{"compound": "CaPd2Au4", "space_group": "I4/mmm", "method": "r2SCAN", "formation enthalpy [eV per atom]": -0.46}